Calculated properties

Within rev-vdW-DF2, cyclo[C(C(C)(CH2))CCHC(CH3)(O)CHCH](ads) + O(ads) → cyclo[C(C(C)(CH2))CCC(CH3)(O)CHCH](ads) + OH(ads) on Ru(10-11) (remark: not checked against measurements) is found to have a reaction energy at infinite separation of the adsorbed species of 0.48 eV.

ring-opening reaction of cyclo[C(C)CHCHCHCH]* to adsorbed CHCHCHCHCC over Mo(110) was studied in r²SCAN+rVV10//rev-vdW-DF2 (remark: not checked against measurements), where its reaction energy at infinite separation of the adsorbed species equals -0.65 eV.

The reaction O-H* + SiH(NMe2)3 → O-SiH(NMe2)2* + HNMe2 (SiH(NMe2)3 = tris(dimethylamino)silane) at a full inhibitor layer of (dimethylamino)trimethylsilane (bound by SiMe3(NMe2) + H* → SiC3H9* + C2H7N; 2.8 per nm²), less one molecule per cell, on a-SiO2 with an OH site density of 4.1 sites/nm² (1.45 nm² periodic slab model) was studied in optB88-vdW//r²SCAN+rVV10 (remark: not checked against measurements; one patch of a glass that a learned potential made; the slab has a lower form), where its energy of the separated products relative to the separated reactants equals -1.06 eV.